gas-phase EI fragmentation pathway TiHCl + e⁻ → TiCl + H⁺ + 2e⁻ by PBE0-D3(BJ)//ωB97X-D3(BJ) (remark: not checked against measurements) => thermochemical reaction threshold ΔE(0 K) 16.28 eV
gas-phase dissociative ionization e⁻ + MoCl4(NCMe) → MoCl4 + MeCN⁺ + 2 e⁻, NCMe: acetonitrile by PBE0-D3(BJ)//ωB97X-D3(BJ) (remark: not checked against measurements) => thermochemical reaction threshold ΔE(0 K) 12.61 eV
dissociative attachment process e + BH2(PH3) → H + BH(PH3)⁻ in the gas phase by B2GP-PLYP-D3(BJ)//ωB97X-D3(BJ) (remark: not checked against measurements) => thermochemical reaction threshold ΔE(0 K) 3.79 eV
dissociative electron capture by gaseous MoH2F to give MoH2 + F⁻ by CCSD(T)//ωB97X-D3(BJ) (remark: not checked against measurements) => thermochemical reaction threshold ΔE(0 K) 1.84 eV
the gas-phase dissociative electron attachment e⁻ + (SiF3)2O → SiF3O + SiF3⁻, parent molecule: hexafluorodisiloxane by r2SCAN-D4//ωB97X-D3(BJ) (remark: not checked against measurements) => thermochemical reaction threshold ΔE(0 K) 4.00 eV
the gas-phase dissociative electron attachment e⁻ + PtOF2 → PtF2 + O⁻ by r2SCAN-D4//ωB97X-D3(BJ) (remark: not checked against measurements) => thermochemical reaction threshold ΔE(0 K) 1.39 eV
gas-phase dissociative ionization e⁻ + HMe-amd → CH3NCCH3 + NHMe⁺ (rearranged) + 2 e⁻, parent molecule: N,N'-dimethylacetamidine by B2GP-PLYP-D3(BJ)//ωB97X-D3(BJ) (remark: this method's mean absolute error is over its lab check's limit) => thermochemical reaction threshold ΔE(0 K) 9.77 eV
reaction AlCl2(NSi2H6)(g) + e⁻ → AlCl2⁺(g) + NSi2H6(g) + 2e⁻ by ωB97M-V//ωB97X-D3(BJ) (remark: not checked against measurements) => thermochemical reaction threshold ΔE(0 K) 12.58 eV
the gas-phase dissociative ionization e⁻ + NClBr → NCl + Br⁺ + 2 e⁻ by ωB97M-V//ωB97X-D3(BJ) (remark: not checked against measurements) => thermochemical reaction threshold ΔE(0 K) 13.07 eV
gas-phase dissociative ionization e⁻ + BMe2(CH2tBu) → BMe2 + CH2tBu⁺ (rearranged) + 2 e⁻ by PBE0-D3(BJ)//ωB97X-D3(BJ) (remark: not checked against measurements) => thermochemical reaction threshold ΔE(0 K) 10.50 eV
the gas-phase ion-pair formation e⁻ + Si(O)HBr → SiHBr⁺ + O⁻ + e⁻ by CCSD(T)//ωB97X-D3(BJ) (remark: not checked against measurements) => thermochemical reaction threshold ΔE(0 K) 13.62 eV
electron-impact ion-pair formation from gas-phase ClNO2 giving NO2⁺ and Cl⁻ by CCSD(T)//ωB97X-D3(BJ) (remark: not checked against measurements) => thermochemical reaction threshold ΔE(0 K) 7.41 eV
gas-phase dissociative electron attachment e⁻ + Mg(NHMe)2 → Mg(NHMe) + NHMe⁻ by PBE0-D3(BJ)//ωB97X-D3(BJ) (remark: not checked against measurements) => thermochemical reaction threshold ΔE(0 K) 2.67 eV
electron-impact ion-pair formation from gas-phase FCO giving CO⁺ and F⁻ by B2GP-PLYP-D3(BJ)//ωB97X-D3(BJ) (remark: not checked against measurements) => thermochemical reaction threshold ΔE(0 K) 12.18 eV
the gas-phase ion-pair formation e⁻ + Zr(NH2)3 → Zr(NH2)2⁺ + NH2⁻ + e⁻ by B2GP-PLYP-D3(BJ)//ωB97X-D3(BJ) (remark: not checked against measurements) => thermochemical reaction threshold ΔE(0 K) 9.83 eV
the gas-phase dissociative ionization e⁻ + AlMe2(iPr) → AlMe(iPr)⁺ + CH3 + 2 e⁻ by B2GP-PLYP-D3(BJ)//ωB97X-D3(BJ) (remark: not checked against measurements) => thermochemical reaction threshold ΔE(0 K) 9.43 eV
the gas-phase dissociative ionization e⁻ + Fe(CO)4(NCMe) → Fe(CO)4 + MeCN⁺ + 2 e⁻, NCMe: acetonitrile by B2GP-PLYP-D3(BJ)//ωB97X-D3(BJ) (remark: not checked against measurements; the double hybrid and the other functionals disagree; a ground state's spin is unsure; spin-contaminated) => thermochemical reaction threshold ΔE(0 K) 14.47 eV
gas-phase dissociative ionization e⁻ + WCp2H2 → WCp2H⁺ + H + 2 e⁻ by ωB97M-V//ωB97X-D3(BJ) (remark: not checked against measurements) => thermochemical reaction threshold ΔE(0 K) 8.93 eV
the gas-phase ion-pair formation e⁻ + SiHFI → SiHI⁺ + F⁻ + e⁻ by r2SCAN-D4//ωB97X-D3(BJ) (remark: not checked against measurements) => thermochemical reaction threshold ΔE(0 K) 10.55 eV
gas-phase dissociative ionization e⁻ + SiCl3(OPh) → SiCl3 + OPh⁺ + 2 e⁻ by r2SCAN-D4//ωB97X-D3(BJ) (remark: not checked against measurements) => thermochemical reaction threshold ΔE(0 K) 12.63 eV
gas-phase dissociative electron attachment e⁻ + Sn(CH2tBu)Cl3 → SnCl3⁻ + CH2tBu by PBE0-D3(BJ)//ωB97X-D3(BJ) (remark: not checked against measurements) => thermochemical reaction threshold ΔE(0 K) -1.21 eV
dissociative attachment process e + MoO2Br2 → Br + MoO2Br⁻ in the gas phase by CCSD(T)//ωB97X-D3(BJ) (remark: not checked against measurements; some of this molecule's thresholds have a large triples correction; a ground state's spin is unsure) => thermochemical reaction threshold ΔE(0 K) 1.09 eV
the gas-phase dissociative electron attachment e⁻ + SeHPh → SePh + H⁻ by B2GP-PLYP-D3(BJ)//ωB97X-D3(BJ) (remark: not checked against measurements) => thermochemical reaction threshold ΔE(0 K) 2.49 eV
gas-phase dissociative ionization e⁻ + PEt2 → PEt⁺ + C2H5 + 2 e⁻ by CCSD(T)//ωB97X-D3(BJ) (remark: not checked against measurements) => thermochemical reaction threshold ΔE(0 K) 10.96 eV
gas-phase EI fragmentation pathway GeH3(SH) + e⁻ → GeH2(SH) + H⁺ + 2e⁻ by ωB97M-V//ωB97X-D3(BJ) (remark: not checked against measurements) => thermochemical reaction threshold ΔE(0 K) 16.86 eV
gas-phase dissociative ionization e⁻ + InCl2(OMe) → InCl2 + OCH3⁺ (rearranged) + 2 e⁻ by PBE0-D3(BJ)//ωB97X-D3(BJ) (remark: not checked against measurements) => thermochemical reaction threshold ΔE(0 K) 10.01 eV
gas-phase ion-pair formation e⁻ + ZrCpMe → ZrMe⁺ + Cp⁻ + e⁻ by ωB97M-V//ωB97X-D3(BJ) (remark: not checked against measurements) => thermochemical reaction threshold ΔE(0 K) 8.91 eV
the gas-phase dissociative electron attachment e⁻ + Mo(CO)(NH3) → Mo(NH3)⁻ + CO by CCSD(T)//ωB97X-D3(BJ) (remark: not checked against measurements) => thermochemical reaction threshold ΔE(0 K) 0.81 eV
the gas-phase dissociative electron attachment e⁻ + AsMe2(iPr) → AsMe(iPr) + CH3⁻ by B2GP-PLYP-D3(BJ)//ωB97X-D3(BJ) (remark: not checked against measurements) => thermochemical reaction threshold ΔE(0 K) 2.76 eV
gas-phase dissociative electron attachment e⁻ + ZrCl(NMe2) → Zr(NMe2) + Cl⁻ by PBE0-D3(BJ)//ωB97X-D3(BJ) (remark: not checked against measurements; a ground state's spin is unsure) => thermochemical reaction threshold ΔE(0 K) 1.89 eV
gas-phase dissociative ionization e⁻ + SiEt3Cl → SiEt3 + Cl⁺ + 2 e⁻ by r2SCAN-D4//ωB97X-D3(BJ) (remark: not checked against measurements) => thermochemical reaction threshold ΔE(0 K) 18.00 eV
gas-phase DEA pathway of Ir(CO)(PF3) with Ir(PF3)⁻ as the ionic fragment and CO as the neutral fragment by PBE0-D3(BJ)//ωB97X-D3(BJ) (remark: not checked against measurements; includes a large, rough spin-orbit shift; a ground state's spin is unsure) => thermochemical reaction threshold ΔE(0 K) 1.02 eV